When Sr on Al's site in zinc-blende AlAs (F-43m) is calculated with r²SCAN, the nearest-neighbour Sr–As distance, charge state +1 is 2.89 angstrom, the off-center displacement of Sr (charge state +1) is 1.13 angstrom, the nearest-neighbour Sr–As distance, charge state 0 is 2.81 angstrom, the off-center displacement of Sr (charge state 0) is 0.79 angstrom, the nearest-neighbour Sr–As distance, charge state -1 is 2.79 angstrom and the off-center displacement of Sr (charge state -1) is 0.41 angstrom.